We ran DD-RSH-CAM on Cl on O's site in YB3O6 (space group Ibam) (site 8j at 0.07 0.16 0) and found that its transition level above valence band (+1/-1) is 6.46 eV and its transition level below conduction band (+1/-1) is 2.68 eV. When As(V) in Ag2VO2(AsO4) (space group P-1) is calculated with HSE06 hybrid DFT, the transition level above valence band (+1/0) is 0.37 eV and the transition level below conduction band (+1/0) is 2.54 eV. We ran r2SCAN with HSE06 band edges on N(Se) in Ag2MgSiSe3S (space group Cm) (Wyckoff site 4b, x = 0.11, y = 0.23, z = 0.71, growth conditions minimizing the defect formation energy) and found that its formation energy with Fermi level in mid gap is 2.46 eV. When AgInSe2(11-20) surface (space group P3m1) (terminated by AgInSe2 over AgInSe2) is calculated with r2SCAN+rVV10, the surface energy is 0.25 J/m². When P on Si's site in forsterite (Mg2SiO4) (space group Pnma) is calculated with r2SCAN with HSE06 band edges, the unpaired electrons (charge +1) is 0.00, the unpaired electrons (charge 0) is 1 and the unpaired electrons (charge -1) is 0.00. When Ba(NO3)Cl(0 0 1) surface (space group Pnma) (terminated by Cl over Ba) is calculated with r2SCAN meta-GGA, the surface energy is 0.39 J/m². When alpha-ZnP2 is calculated with r2SCAN with HSE06 band edges (remark: only lower bounds), the p type limit above valence band is -0.30 eV and the n type limit below conduction band is -0.34 eV. We ran r2SCAN meta-GGA on ScNi2P2(1 0 1) surface (space group I4/mmm) (terminated by P over Ni) and found that its tensile surface stress averaged over directions is 1.7 N/m.